{"formula": "Hg2 Th1", "sg": "P6_3/mmc, No. 194", "xc": "linear response in PBEsol", "electron-phonon interaction constant λ": 0.29}